| compound | space group | method | computed band gap [eV] |
|---|---|---|---|
| PtNaCsH6 | P312 | hybrid DFT (HSE06) | 5.07 |
| Ni6Ca3Ge2 | Im-3m | DFT (r2SCAN) | 0.00 |
| ZrK3S3 | C2/m | hybrid DFT (HSE06) | 0.93 |
| TaFeMn2O6 | R3 | hybrid DFT (HSE06) | 2.83 |
| Fe2RbCsBr8 | P-1 | hybrid DFT (HSE06) | 3.08 |
| NaInSn | P63mc | hybrid DFT (HSE06) | 0.00 |
| PaRbGeO5 | C2/c | hybrid DFT (HSE06) | 5.22 |
| La2AgAu6 | P-3m1 | DFT (r2SCAN) | 0.00 |